Simulation summary

r2SCAN + spin-orbit coupling gives BaPb₃ (R3̄m, #166) (r2SCAN-optimized geometry) a product ρλ of resistivity and mean free path (constant mean free path, along a) of 41.7 ×10⁻¹⁶ Ω m², a product ρλ of resistivity and mean free path (constant mean free path, along c) of 22.3 ×10⁻¹⁶ Ω m² and a product ρλ of resistivity and mean free path (constant mean free path, from the conductivity's mean over directions) of 32.3 ×10⁻¹⁶ Ω m².

LAK gives A15 Nb₃Os (r2SCAN-optimized geometry) a product ρλ of resistivity and mean free path (constant mean free path) of 10.9 ×10⁻¹⁶ Ω m².

GGA-PBEsol predicts that rock-salt NbC (Fm-3m) (remark: not checked against measurements) has a product ρλ of resistivity and mean free path (constant mean free path) of 7.08 ×10⁻¹⁶ Ω m².

HSE06 hybrid DFT predicts that ScPdSn (P6̄2c, #190) (r2SCAN-optimized geometry) has a product ρλ of resistivity and mean free path (constant mean free path, along a) of 80.3 ×10⁻¹⁶ Ω m², a product ρλ of resistivity and mean free path (constant mean free path, along c) of 27.2 ×10⁻¹⁶ Ω m² and a product ρλ of resistivity and mean free path (constant mean free path, from the conductivity's mean over directions) of 48.6 ×10⁻¹⁶ Ω m².

GGA-PBEsol gives TiCuGe (Pnma, #62) (geometry optimized at the r²SCAN level, axis convention b < a < c) a product ρλ of resistivity and mean free path (constant mean free path, along a) of 13.0 ×10⁻¹⁶ Ω m², a product ρλ of resistivity and mean free path (constant mean free path, along b) of 27.6 ×10⁻¹⁶ Ω m², a product ρλ of resistivity and mean free path (constant mean free path, along c) of 24.3 ×10⁻¹⁶ Ω m² and a product ρλ of resistivity and mean free path (constant mean free path, from the conductivity's mean over directions) of 19.4 ×10⁻¹⁶ Ω m².

TASK predicts that cuprostibite (Cu₂Sb) (remark: not checked against measurements) has a product ρλ of resistivity and mean free path (constant mean free path, along a) of 10.7 ×10⁻¹⁶ Ω m², a product ρλ of resistivity and mean free path (constant mean free path, along c) of 14.6 ×10⁻¹⁶ Ω m² and a product ρλ of resistivity and mean free path (constant mean free path, averaged over directions) of 11.7 ×10⁻¹⁶ Ω m².

GGA-PBEsol gives CaZn₂ (P6₃/mmc, #194) (r2SCAN-optimized geometry) a product ρλ of resistivity and mean free path (constant mean free path, along a) of 14.6 ×10⁻¹⁶ Ω m², a product ρλ of resistivity and mean free path (constant mean free path, along c) of 14.1 ×10⁻¹⁶ Ω m² and a product ρλ of resistivity and mean free path (constant mean free path, from the conductivity's mean over directions) of 14.4 ×10⁻¹⁶ Ω m².

LAK predicts that LaAu (Cmcm, #63) (r²SCAN geometry, a < c < b setting) has a product ρλ of resistivity and mean free path (constant mean free path, along a) of 15.1 ×10⁻¹⁶ Ω m², a product ρλ of resistivity and mean free path (constant mean free path, along b) of 17.1 ×10⁻¹⁶ Ω m², a product ρλ of resistivity and mean free path (constant mean free path, along c) of 17.3 ×10⁻¹⁶ Ω m² and a product ρλ of resistivity and mean free path (constant mean free path, from the conductivity's mean over directions) of 16.5 ×10⁻¹⁶ Ω m².

GGA-PBEsol gives AuIn₂ (Fm3̄m, #225) (r2SCAN-optimized geometry) a product ρλ of resistivity and mean free path (constant mean free path) of 11.3 ×10⁻¹⁶ Ω m².

HSE06 hybrid DFT predicts that ε-Ti₂N (remark: not checked against measurements) has a product ρλ of resistivity and mean free path (constant mean free path, along a) of 21.0 ×10⁻¹⁶ Ω m², a product ρλ of resistivity and mean free path (constant mean free path, along c) of 7.29 ×10⁻¹⁶ Ω m² and a product ρλ of resistivity and mean free path (constant mean free path, averaged over directions) of 12.9 ×10⁻¹⁶ Ω m².

LAK gives Ti₈C₅ (R3̄m, #166) (r2SCAN-optimized geometry) a product ρλ of resistivity and mean free path (constant mean free path, along a) of 30.2 ×10⁻¹⁶ Ω m², a product ρλ of resistivity and mean free path (constant mean free path, along c) of 34.5 ×10⁻¹⁶ Ω m² and a product ρλ of resistivity and mean free path (constant mean free path, from the conductivity's mean over directions) of 31.5 ×10⁻¹⁶ Ω m².

r2SCAN + spin-orbit coupling predicts that Ir₃Ge₇ (Im3̄m, #229) (r2SCAN-optimized geometry) has a product ρλ of resistivity and mean free path (constant mean free path) of 90.4 ×10⁻¹⁶ Ω m².

GGA-PBEsol predicts that Pd₅GaAs (P4/mmm, #123) (r2SCAN-optimized geometry) has a product ρλ of resistivity and mean free path (constant mean free path, along a) of 43.9 ×10⁻¹⁶ Ω m², a product ρλ of resistivity and mean free path (constant mean free path, along c) of 32.4 ×10⁻¹⁶ Ω m² and a product ρλ of resistivity and mean free path (constant mean free path, from the conductivity's mean over directions) of 39.2 ×10⁻¹⁶ Ω m².

LAK gives LaPd₂Ge₂ (I4/mmm, #139) (r2SCAN-optimized geometry) a product ρλ of resistivity and mean free path (constant mean free path, along a) of 15.7 ×10⁻¹⁶ Ω m², a product ρλ of resistivity and mean free path (constant mean free path, along c) of 8.63 ×10⁻¹⁶ Ω m² and a product ρλ of resistivity and mean free path (constant mean free path, from the conductivity's mean over directions) of 12.3 ×10⁻¹⁶ Ω m².

LAK predicts that LiAuSn (P63/mmc) (r2SCAN structure) has a product ρλ of resistivity and mean free path (constant mean free path, along a) of 15.5 ×10⁻¹⁶ Ω m², a product ρλ of resistivity and mean free path (constant mean free path, along c) of 10.7 ×10⁻¹⁶ Ω m² and a product ρλ of resistivity and mean free path (constant mean free path, from the conductivity's mean over directions) of 13.5 ×10⁻¹⁶ Ω m².

r2SCAN meta-GGA gives L12 ScPt₃ (Pm3̄m, #221) (r2SCAN-optimized geometry) a product ρλ of resistivity and mean free path (constant mean free path) of 10.2 ×10⁻¹⁶ Ω m².

r2SCAN meta-GGA predicts that hcp Mg (P6₃/mmc, #194) (remark: not checked against measurements) has a product ρλ of resistivity and mean free path (constant mean free path, along a) of 10.9 ×10⁻¹⁶ Ω m², a product ρλ of resistivity and mean free path (constant mean free path, along c) of 9.75 ×10⁻¹⁶ Ω m² and a product ρλ of resistivity and mean free path (constant mean free path, averaged over directions) of 10.5 ×10⁻¹⁶ Ω m².

r2SCAN + spin-orbit coupling gives YPdZn (P6̄2m, #189) (r2SCAN-optimized geometry) a product ρλ of resistivity and mean free path (constant mean free path, along a) of 20.6 ×10⁻¹⁶ Ω m², a product ρλ of resistivity and mean free path (constant mean free path, along c) of 9.15 ×10⁻¹⁶ Ω m² and a product ρλ of resistivity and mean free path (constant mean free path, from the conductivity's mean over directions) of 14.5 ×10⁻¹⁶ Ω m².

r2SCAN + spin-orbit coupling gives Nb₅Ga₃ (I4/mcm, #140) (r2SCAN-optimized geometry) a product ρλ of resistivity and mean free path (constant mean free path, along a) of 32.4 ×10⁻¹⁶ Ω m², a product ρλ of resistivity and mean free path (constant mean free path, along c) of 13.9 ×10⁻¹⁶ Ω m² and a product ρλ of resistivity and mean free path (constant mean free path, from the conductivity's mean over directions) of 22.5 ×10⁻¹⁶ Ω m².

GGA-PBEsol predicts that D0a Cu₃Al (r²SCAN geometry, a < c < b setting) has a product ρλ of resistivity and mean free path (constant mean free path, along a) of 6.80 ×10⁻¹⁶ Ω m², a product ρλ of resistivity and mean free path (constant mean free path, along b) of 8.39 ×10⁻¹⁶ Ω m², a product ρλ of resistivity and mean free path (constant mean free path, along c) of 7.78 ×10⁻¹⁶ Ω m² and a product ρλ of resistivity and mean free path (constant mean free path, from the conductivity's mean over directions) of 7.60 ×10⁻¹⁶ Ω m².

HSE06 hybrid DFT predicts that Heusler Au₂ZrIn (Fm3̄m, #225) (r2SCAN-optimized geometry) has a product ρλ of resistivity and mean free path (constant mean free path) of 14.5 ×10⁻¹⁶ Ω m².

LAK predicts that ScRe₂O₆ (P2₁/c, #14) (r²SCAN geometry, b < c < a setting) has a product ρλ of resistivity and mean free path (constant mean free path, from the conductivity's mean over directions) of 27.3 ×10⁻¹⁶ Ω m².

r2SCAN + spin-orbit coupling gives BaCuSn₂ (Cmcm, #63) (r2SCAN-optimized geometry with lattice parameters c < a < b) a product ρλ of resistivity and mean free path (constant mean free path, along a) of 18.1 ×10⁻¹⁶ Ω m², a product ρλ of resistivity and mean free path (constant mean free path, along b) of 45.8 ×10⁻¹⁶ Ω m², a product ρλ of resistivity and mean free path (constant mean free path, along c) of 15.9 ×10⁻¹⁶ Ω m² and a product ρλ of resistivity and mean free path (constant mean free path, from the conductivity's mean over directions) of 21.4 ×10⁻¹⁶ Ω m².

r2SCAN + spin-orbit coupling gives YIr3B2 (P6/mmm) (r2SCAN structure) a product ρλ of resistivity and mean free path (constant mean free path, along a) of 27.0 ×10⁻¹⁶ Ω m², a product ρλ of resistivity and mean free path (constant mean free path, along c) of 9.38 ×10⁻¹⁶ Ω m² and a product ρλ of resistivity and mean free path (constant mean free path, from the conductivity's mean over directions) of 16.6 ×10⁻¹⁶ Ω m².

LAK predicts that antiperovskite Ti3InC (Pm-3m) (r2SCAN structure) has a product ρλ of resistivity and mean free path (constant mean free path) of 16.7 ×10⁻¹⁶ Ω m².

r2SCAN meta-GGA predicts that Ni₆Si₂B (P6̄2m, #189) (r2SCAN-optimized geometry) has a product ρλ of resistivity and mean free path (constant mean free path, along a) of 15.4 ×10⁻¹⁶ Ω m², a product ρλ of resistivity and mean free path (constant mean free path, along c) of 7.54 ×10⁻¹⁶ Ω m² and a product ρλ of resistivity and mean free path (constant mean free path, from the conductivity's mean over directions) of 11.4 ×10⁻¹⁶ Ω m².

LAK predicts that CaPt₂Ge₂ (P4/nmm, #129) (r2SCAN-optimized geometry) has a product ρλ of resistivity and mean free path (constant mean free path, along a) of 9.81 ×10⁻¹⁶ Ω m², a product ρλ of resistivity and mean free path (constant mean free path, along c) of 93.5 ×10⁻¹⁶ Ω m² and a product ρλ of resistivity and mean free path (constant mean free path, from the conductivity's mean over directions) of 14.0 ×10⁻¹⁶ Ω m².

r2SCAN + spin-orbit coupling gives Mg₂Ir₅GeB₂ (P4/mbm, #127) (r2SCAN-optimized geometry) a product ρλ of resistivity and mean free path (constant mean free path, along a) of 45.0 ×10⁻¹⁶ Ω m², a product ρλ of resistivity and mean free path (constant mean free path, along c) of 17.4 ×10⁻¹⁶ Ω m² and a product ρλ of resistivity and mean free path (constant mean free path, from the conductivity's mean over directions) of 29.4 ×10⁻¹⁶ Ω m².

GGA-PBEsol gives alpha-Ti₂Be₁₇ (r2SCAN-optimized geometry) a product ρλ of resistivity and mean free path (constant mean free path, along a) of 17.3 ×10⁻¹⁶ Ω m², a product ρλ of resistivity and mean free path (constant mean free path, along c) of 18.1 ×10⁻¹⁶ Ω m² and a product ρλ of resistivity and mean free path (constant mean free path, from the conductivity's mean over directions) of 17.5 ×10⁻¹⁶ Ω m².

r2SCAN + spin-orbit coupling gives Lu₅Si₃C (P6₃/mcm, #193) (r2SCAN-optimized geometry) a product ρλ of resistivity and mean free path (constant mean free path, along a) of 46.6 ×10⁻¹⁶ Ω m², a product ρλ of resistivity and mean free path (constant mean free path, along c) of 15.0 ×10⁻¹⁶ Ω m² and a product ρλ of resistivity and mean free path (constant mean free path, from the conductivity's mean over directions) of 27.4 ×10⁻¹⁶ Ω m².

LAK predicts that Pd₇Se₂ (P2₁/c, #14) (geometry optimized at the r²SCAN level, axis convention b < a < c) has a product ρλ of resistivity and mean free path (constant mean free path, from the conductivity's mean over directions) of 24.2 ×10⁻¹⁶ Ω m².

r2SCAN meta-GGA predicts that YNiB4 (I4/mmm) (r2SCAN structure) has a product ρλ of resistivity and mean free path (constant mean free path, along a) of 23.1 ×10⁻¹⁶ Ω m², a product ρλ of resistivity and mean free path (constant mean free path, along c) of 21.3 ×10⁻¹⁶ Ω m² and a product ρλ of resistivity and mean free path (constant mean free path, from the conductivity's mean over directions) of 22.5 ×10⁻¹⁶ Ω m².